Calculated properties

[r2SCAN meta-GGA] Bi₂O₃ (P4₂/nmc, tetragonal): m*_DOS (electrons) = 0.32 m0, conduction-band effective DOS at room temperature = 4.6e+18 cm^-3, energy of the next conduction band above the lowest one = 0.38 eV, effective hole mass = 2.2 m0, mh* (DOS) = 5.1 m0, VB effective density of states at room temperature = 2.9e+20 cm^-3